Calculations on V₂O₅ [#85] with DFT-HSE06 yield a net magnetization of 0.0 Bohr magnetons per atom.
Calculations on Hf₂Ca₂ON₃ [#166] with DFT-r2SCAN yield a net magnetization of 0.0 Bohr magnetons per atom.
Calculations on Bi₂InRh₃ [#193] with rev-vdW-DF2 yield a net magnetization of 0.0 Bohr magnetons per atom.
Calculations on IrGeP [Pmn21] with DFT-HSE06 yield a net magnetization of 0.0 Bohr magnetons per atom.
With DFT-r2SCAN, we obtain for Ni₃Hf [#221] a net magnetization of 0.0 Bohr magnetons per atom.
With DFT-r2SCAN, we obtain for VScC₂ [#166] a net magnetization of 0.0 Bohr magnetons per atom.
With r2SCAN+rVV10, we obtain for AlBeKAsP [#44] a net magnetization of 0.0 Bohr magnetons per atom.
With DFT-r2SCAN, we obtain for Cu3Al [Pmmn] a net magnetization of 0.0 Bohr magnetons per atom.